Compound & Symmetry & Method & net magnetic moment μ [μB per atom] \\
\hline
Co2NiPt & Ama2 & DFT (r2SCAN) & 1.3 \\
PtGa & P213, #198 & DFT (r2SCAN) & 0.0 \\
CaSc2S4 & Cmcm & DFT (r2SCAN) & 0.0 \\
Nb2Cu2B & P-1, #2 & DFT (r2SCAN) & 0.0 \\